Calculated properties

homogeneous gas reaction in which HfCl4 and GeH4 swap ligands to yield HfHCl3 and GeH3Cl | ωB97X-D3(BJ) | length of the reacting Hf–Cl bond in the first reactant: 2.31 Å | Mayer bond order (MBO) of the reactive Hf–Cl bond in the first reactant: 1.17 | Hirshfeld charge q_Hf in reactant 1: 0.66 e | second reactant's reacting Ge–H bond length: 1.53 Å | Mayer bond index for the Ge-H bond that reacts in the second reactant: 0.96 | Hirshfeld charge on Ge in the second reactant: 0.24 e